Computed values

A neutral S atom on Si's site in clean Si(001)-2×1, calculated in a cell of four dimers (1.18 nm² cell) was studied in RPBE//r2SCAN+rVV10 (remark: r2SCAN+rVV10 missed its lab check; includes a rearrangement of the surface), where its ΔE(9→4) between dimer rows, negative when favorable equals -0.30 eV and its layer-9-to-layer-4 segregation energy, beneath-dimer-row position, negative values favour segregation equals -1.65 eV.